Calculated properties

β-Si3N4 [P63/m], C on N's site next to P on Si's site, charge 0, C1 symmetry, local vibrational mode: the 2nd highest of 2, mostly of atoms other than the defect's P and C, in a phonon gap by r²SCAN (remark: its lab check passed, but had no case like this) => mode frequency (harmonic) 822 1/cm, harmonic vibrational frequency with one ¹⁴N atom 1.69 Å from the defect's P replaced by ¹⁵N 807 1/cm
Pd_5 cluster on the clean Ta-terminated θ-TaN(0001) surface, lowest-energy structure found, unreacted with the surface by r2SCAN+rVV10 (remark: this method missed its lab check; a larger cell may hold a lower, longer shape; the program warned about an electronic state; the slab's magnetism may be an artefact; this method wrongly makes the bulk metal magnetic; a cluster changed between flat and heaped in this method) => formation energy per atom relative to the bulk metal -1.02 eV
adsorbate-free Cu(111) surface, ordered monolayer of the thiol C10H5F17S (R-SH → RS* + ½ H2, R = 1H,1H,2H,2H-perfluorodecyl), packing density 3.64 molecules/nm², 2 per supercell by optB88-vdW on rev-vdW-DF2 geometries (remark: this kind of calculation missed its lab check; without the metal adatoms that real thiolates bind; such changes were mostly too negative; noisy by about 0.05 eV) => change in work function after coating (Δφ) 0.23 eV
CuAl2 (copper dialuminide) [I4/mcm, tetragonal], anti-site disordering, chemical long-range order 0.89 on a scale from 0 for random to 1 for ordered by r2SCAN on PBEsol geometries => approximate relative contribution of copper to the PDOS at E_F 55 %, approximate relative contribution of aluminum to the PDOS at E_F 45 %
bare RuAl(110), surface Ru atom (bonded to 6 Al and 4 Ru, and to Cl and Mo of the adsorbate; 0.3 Å above the adsorbate-free surface's top heavy atom) beside intact adsorbed MoO2Cl2, coverage 1.00 per nm² by PBEsol ΔSCF on r2SCAN+rVV10 geometries (remark: its lab check passed, but had no case like this; partly dissociated, with a bond stretched by over 18%; its calibration, in a metal, may not carry over; at best metastable, as a reacted form is lower) => Ru 3d5/2 core-level binding energy (CLBE, Fermi-level reference, aligned to one measured peak) 279.17 eV
aqueous cleavage of the Si-O bond of Si(CH3)3-OSiH3 (a cluster model of a low-k organosilicate) by water (helped by NH4⁺), extra explicit H2O: 3, etchant: 1 mol/L, pathway: direct, no adduct by r2SCAN-D4/SMD//B3LYP-D4 (remark: this method missed its lab check) => ΔG(separated reactants → reactant complex) at 25 °C 28.3 kJ/mol, Gibbs energy of the transition state relative to the separated reactants (Si-O forms, Si-O breaks and H transfer, 25 °C) 117.4 kJ/mol, ΔG_PC relative to isolated reactants (T = 25 °C) 34.2 kJ/mol
reaction MoH2Cp2* → MoHCp2* + H* on Si-terminated tetragonal MoSi2(112) precovered with 15.7 Si per nm², 1.65 nm² surface supercell by rev-vdW-DF2 (remark: this method missed its lab check on clean surfaces' barriers; the barrier may be far too high, as the path may not begin at the reactant's lowest pose; the search may have missed a lower arrangement of the layer; the layer is metastable; the clean surface was searched harder than the layer; the clean surface's value is doubtful) => coverage-induced shift of the transition-state energy from its clean-surface value, both relative to the gas phase 0.39 eV
amorphous TiO2 film surface with an areal OH density of 4.1/nm², tetrakis(dimethylamido)hafnium adsorbed, 1.46 nm² surface unit cell by rev-vdW-DF2//r2SCAN+rVV10 (remark: not checked against measurements; one patch of a glass that a learned potential made) => adsorption energy of the intact molecule, negative when bound -2.01 eV
(010) face of orthorhombic NiSi (Pnma, b shortest), initially bare, with iodine adsorbed at an areal density of 10.6 atoms nm⁻², surface unit cell of 1.13 nm² by r2SCAN+rVV10 (remark: a rebuilt layer, which a real surface needn't reach; from a provisional projection; the starting surface has a lower form) => average ICOHP of the I-Si bonds for added I coordinated to 1 Si -5.11 eV, mean I-Si bond order (ICOBI) for added I bonded to 1 Si 0.91
the gas-phase reaction Ru(EtCp)(dmpd) + HF → Ru(EtCp)F + Hdmpd, dmpd: 2,4-dimethylpentadienyl by CCSD(T)//PBE0-D3(BJ) (remark: not checked against measurements; the saddle lies below the separated products; the barrier from the reactants' complex may be much higher) => enthalpy of activation, ΔH‡, at T = 298 K for a single step, with separated reactants as the zero of enthalpy 90.1 kJ/mol
one CH4 molecule on free-standing monolayer h-BN with a ten-atom hole (two fused rings) whose 8 rim atoms each carry one H, the relaxed defect's two sides differ, and one is called the upper by HSE06-D3(BJ) on r2SCAN+rVV10 geometries (remark: r2SCAN+rVV10 missed its lab check on the few such cases measured) => adsorption energy (in its physisorption well on the upper side, negative if bound) -0.111 eV, adsorption energy (in its physisorption well on the way out below, negative if bound) -0.116 eV
cubic diamond (carbon), substitutional Br atom, defect charge +1, carrier-phonon scattering not included by HSE06 (partly with r2SCAN force constants) + T-matrix and Boltzmann transport (remark: the same calculation in r2SCAN missed its lab check on dopants that give free carriers; from a small supercell, whose images affect the defect strongly; the force constants are rough) => defect concentration for a 10% reduction in lattice thermal conductivity at 300 K 7.9e+17 cm^-3, defect concentration for a 50% reduction in lattice thermal conductivity at 300 K 1.2e+19 cm^-3